Simulation summary

- fluorcaphite (SrCa4(PO4)3F): HSE theoretical smallest direct band-gap energy Eg,dir 7.51 eV